Crystal & Space group & Case & Method & Remark & Result \\
\hline
CH$_{3}$CH(O)CH$_{2}$NCH(ads) → CH$_{3}$CH(O)CH$_{2}$NC(ads) + H(ads) on Ni-terminated δ-Ni$_{2}$Si(100) (axes b < a < c) & - & - & r²SCAN+rVV10//rev-vdW-DF2 & not checked against measurements & reaction energy with each species adsorbed separately 0.22 eV \\
the reaction hfac* + N2H4* → Hhfac* + NH2NH* on Rh(211) & - & Hhfac: hexafluoroacetylacetone (enol), hfac: hexafluoroacetylacetonate & optB88-vdW//rev-vdW-DF2 & the same calculation in rev-vdW-DF2 missed its lab check; a lower minimum lies just before the saddle & activation barrier with respect to the separately adsorbed reactants 0.32 eV \\
[Cd(C$_{2}$H$_{2}$N$_{3}$)(H$_{2}$O)$_{5}$]+ in water & - & octahedral, singlet, ligand bound by 1 ring N; ligand, in any protonation state: 1,2,4-triazole & ωB97M-V/SMD//B3LYP-D4 with no outer waters & - & WBI(Cd–N_ring) 0.21; min. Cd–O(aqua) Wiberg bond order (WBO) 0.08; max Wiberg BO for Cd–aqua bonds 0.11 \\
clean m-HfO$_{2}$($\bar{1}$11) & - & C atom (bonded to 3 H and Si; one of 2 alike) of intact adsorbed SiMe2(NMe2)2, coverage 0.76 per nm² & PBEsol ΔSCF on r²SCAN+rVV10 geometries & not checked against measurements; at best metastable, as a reacted form is lower & C 1s CLS (ref.: C bonded to 3 H and 1 Si in BDMADMS gas) -0.03 eV \\
4H-SiC & - & F on the C site (FC), 4H polytype, charge 0, spin 1/2, on the quasi-cubic site of C, about Cs symmetry, nucleus: Si with 4 C at 1.88 to 1.89 Å, 2.87 Å from the atom with the most spin, mean of 2 alike & DD-PBE0 on HSE06 geometries & the isotropic part lacks core polarization & ²⁹Si isotropic hf coupling (A$_{xx}$ + A$_{yy}$ + A$_{zz}$)/3 -18.9 MHz; ²⁹Si dipolar hyperfine coupling T (A∥ = a$_{iso}$ + 2T) -0.73 MHz \\
TiAl$_{3}$ & I4/mmm & Ag on the Al site (AgAl), the lowest of the inequivalent sites & r2SCAN meta-GGA & not checked against measurements & Ag impurity formation energy, referenced to bulk Ag and bulk Al 1.16 eV \\
the gas-phase reaction SiMe3(OiPr) → SiHMe3 + Me2CO & - & - & CCSD(T)//PBE0-D3(BJ) & not checked against measurements & ΔH^‡(298 K), single step 296.8 kJ/mol \\
RuCp2 adsorbed on α-cristobalite SiO2(101) with 2.4 OSiMe3 and 2.4 OH per nm² & - & coverage 0.61 per nm², intact & ωB97M-V//r²SCAN+rVV10 & not checked against measurements; one of several forms of this termination & E$_{ads}$ (negative for stable adsorption) -0.57 eV \\
CH$_{3}$OH on Mo(110) precovered with 1.7 ethylbenzene molecules per nm² & - & 1.75 nm² cell, PhEt: ethylbenzene & rev-vdW-DF2 & this method missed its lab check on clean surfaces; the search may have missed a lower arrangement of the layer; the clean surface's cell may differ in width & E$_{ads}$ − E$_{ads}$(clean surface), positive if weaker 0.22 eV \\
•Si≡C3 defect near the Al$_{2}$O$_{3}$/4H-SiC(0001) interface & - & 0.9 Å into the 4H-SiC from interface 1, the Si face, (0001), of 4H-SiC against Al2O3, total charge 0, reaction: Si• + H2 → Si-H + H & HSE06 hybrid DFT & one path at one site in one model; the end was held apart, and is no minimum; a doubtful saddle; no saddle lies above both ends; this method missed its lab check & backward barrier 0.00 eV \\
rearranged clean β-Si$_{3}$N$_{4}$(0001) following N → 3 Cl substitution at 1.3 sites/nm² & - & 1.50 nm² cell & HSE06//r²SCAN+rVV10 & a rebuilt layer, which a real surface needn't reach & VBM of the upper half of the slab vs. vacuum -7.44 eV; LUMO level of the upper half of the slab relative to vacuum -3.18 eV \\
underdense amorphous InGaZnO$_{4}$ of density 5.53 g/cm³ & - & In atom (neighbours O at 2.12, 2.15, 2.26 and 2.28 Å; H at 1.72 Å; nearest metal Zn at 3.24 Å; 1.72 Å from the defect) at interstitial H (charge -1; as H on metal; nearest metals In at 1.7 Å, Ga at 2.9 Å, In at 2.9 Å, Ga at 3.4 Å and Ga at 3.5 Å) & r²SCAN ΔSCF & not checked against measurements; a learned potential made the glass; usually not the lowest form at this charge; includes a lasting rearrangement of the glass; without the cell's charged background, about 0.2 eV higher per unit of positive charge & In 3d XPS binding energy shift vs. the mean over In atoms in the defect-free film -0.26 eV \\